bare TiN(100), ordered monolayer of the sulfonic acid C8H18O3S (R-SO3H → RSO3* + ½ H2, R = octyl), 3.2 molecules per nm², 2 per cell | optB88-vdW on rev-vdW-DF2 geometries (remark: not checked against measurements) | SAM formation energy per molecule vs the unfunctionalized surface and gas-phase precursor (negative if exothermic): -3.71 eV
W (Im-3m), dissolved Ca | PBEsol on r2SCAN geometries (remark: the same calculation in r2SCAN missed its lab check on differences between solutes) | equilibrium activation energy for diffusion by the vacancy mechanism, relative to its most stable site: 4.85 eV
N4Si3 (P31c), α-Si3N4-type, shear system (0001)[11-20], remaining stresses relaxed to zero | r2SCAN meta-GGA (remark: the indices depend on the axes' setting, which may be turned 180° about c from the usual one) | lowest Γ-point optical mode frequency at a shear strain of 35% (imaginary frequencies given as negative): 4.78 THz
glassy Ga2O3, Ga atom (with a share of the trapped electrons; neighbours O at 1.89, 1.89 and 2.01 Å; nearest metal Ga at 2.53 Å; 1.37 Å from the defect) at an O vacancy (charge 0; the missing O was bonded to 3 Ga; nearest metals Ga at 1.4 Å, Ga at 1.5 Å, Ga at 2.3 Å, Ga at 3.3 Å and Ga at 3.3 Å) | HSE06 ΔSCF on r2SCAN geometries (remark: not checked against measurements; a learned potential made the glass) | Ga 2p core-level binding energy shift relative to the Ga average in the defect-free film: -0.17 eV
initially adsorbate-free monoclinic WO3(001) after uptake of 5.5 HF per nm², 1.08 nm² surface cell | HSE06//r2SCAN+rVV10 | vacuum potential energy step change from the unmodified surface, relative to the deep-slab potential: 0.05 eV
NiSi2 (Fm-3m), Zn on Ni's site, rich limits set by the pure elements or spontaneous vacancies, ignoring other compounds | r2SCAN meta-GGA (remark: not checked against measurements) | defect formation energy of dissolved Zn, Ni-rich chemical potentials, bulk Zn reference: 2.67 eV | defect formation energy of dissolved Zn, Si-rich chemical potentials, bulk Zn reference: 2.33 eV
the reaction Ru(EtCp)(dmpd)* → Ru(dmpd)* + (EtCp)* on Ru(0001) precovered with 7.5 CO per nm², 1.59 nm² cell, dmpd: 2,4-dimethylpentadienyl | harmonic transition-state theory on RPBE//rev-vdW-DF2 (remark: a lower path may have been missed; the saddle is mainly another motion than the bond's breaking; may be too fast, as any rise to the separated fragments isn't counted; the reactant is unbound in this method, so this means little) | log10 of the forward rate constant in s⁻¹ at 200 °C: 6.8 | log10 of the forward rate constant in s⁻¹ at 300 °C: 7.9 | log10 of the forward rate constant in s⁻¹ at 400 °C: 8.6
Ce-substituted Pca2₁ HfO2, 12.5% of cation sites, epitaxially strained to the (001) plane of the polar phase at 0% biaxial strain, in its own lowest-energy orientation, single Hf28Ce4O64 SQS | DFT-LDA (remark: not checked against measurements) | energy referenced to the polar Pca21 film: 0.0 meV per formula unit
H adsorbed on the Si-terminated (112) surface of tetragonal WSi2 with 14.5 preadsorbed O atoms per nm², surface cell area 1.24 nm² | rev-vdW-DF2 (remark: the surface itself rearranges; the layer rearranges into a lower form than its reference; may include a further rebuilding of the surface) | shortest H–W bond length between adsorbate and surface: 1.75 angstrom
otherwise clean AlN(10-10), reaction H2O(g) + Cl* → OH* + HCl(g) (exchange with a surface group; the molecule's H atom bonds to the surface group's Cl atom, and the rest of the molecule stays on the surface) at a surface Al atom, a neighbouring N bears H, 1.23 nm² cell | r2SCAN+rVV10 (remark: the saddle may be that of another motion) | Bader charge of reacting Al (TS): 2.45 e | Bader charge of reacting Cl (TS): -0.36 e | Bader charge of reacting O (TS): -1.43 e | Bader charge of reacting H (TS): 0.35 e
pristine RuAl(110), C atom (bonded to H, 2 C and Co; one of 4 alike) of intact adsorbed CoCp2, 1.00 nm⁻² coverage | RPBE ΔSCF on r2SCAN+rVV10 geometries (remark: not checked against measurements; partly dissociated, with a bond stretched by over 18%; may be in another magnetic state; at best metastable, as a reacted form is lower) | C 1s BE shift from C with 4 bonded H neighbors in CH4 vapor (WF of the adsorbate-free surface added): -2.33 eV
substitutional Mg_Hf in an a-HfO2/a-SiO2 stack between TiN(001) electrodes with an O excess of 1.7 nm⁻², distance 2.5 Å to the electrode's outermost atomic plane, interface 1 with amorphous HfO2, bonds to 1 N + 6 O, 8.6×10¹³ cm⁻² | GGA-PBEsol (remark: one site in one model; not checked against measurements) | formation energy at the electrode's Fermi level against hcp Mg and hcp Hf: 1.40 eV
amorphous oxide with a metal composition of In:Ga:Zn = 3:1:2, O atom (bonded to 3 In and 1 Zn; to 2 In and 2 Zn without the defect; 2.77 Å from the defect) at interstitial H (charge -1; as H on metal; nearest metals Zn at 1.6 Å, Zn at 1.8 Å, Zn at 3.0 Å, Zn at 3.6 Å and Ga at 3.7 Å) | r2SCAN meta-GGA (remark: not checked against measurements; a learned potential made the glass; usually not the lowest form at this charge; includes a lasting rearrangement of the glass; without the cell's charged background, about 0.2 eV higher per unit of positive charge; with the core hole its sign may differ) | O 1s binding energy shift in the initial-state approximation, relative to the O mean in the pristine film: -0.40 eV | change in the atom's initial-state O 1s binding energy on introducing the defect: -0.13 eV
magnesium grain-boundary diffusion along the CSL Σ5 (210)[001] symmetric tilt boundary in face-centred cubic iridium | RPBE (remark: the same calculation in r2SCAN missed its lab check) | total activation energy for diffusion along [001]: 2.81 eV | total activation energy for diffusion along [1-20]: 3.07 eV | minimum activation energy over directions, referenced to bulk diffusion: -1.16 eV | activation enthalpy of s·δ·D_gb relative to volume diffusion, lowest-energy direction: -1.75 eV
amorphous oxide with a metal composition of In:Ga:Zn = 1:1:2, O atom (bonded to 4 Zn; 3.62 Å from the defect) at an O vacancy (charge 0; the missing O was bonded to 1 In, 1 Ga and 2 Zn; nearest metals Ga at 1.6 Å, In at 1.6 Å, Zn at 2.7 Å, Zn at 2.9 Å and Ga at 3.1 Å) | r2SCAN meta-GGA (remark: such values missed their lab check; a learned potential made the glass) | NQCC C_Q for ¹⁷O: 3.19 MHz | electric field gradient asymmetry parameter: 0.70
2×1-reconstructed Si(100) slab with both atoms of every dimer singly F-terminated, F atom (in C4F5; bonded to C; F-C 1.31 Å; one of 4 alike) of reacted hexafluorobutadiene (split into C4F5 (on Si) and F (on Si)), 0.85 nm⁻² coverage | HSE06 ΔSCF on r2SCAN+rVV10 geometries (remark: not checked against measurements; other products may be lower) | F 1s core-level shift vs. gas-phase C4F6 (F bonded to C, F–C bond length 1.31 Å): -0.90 eV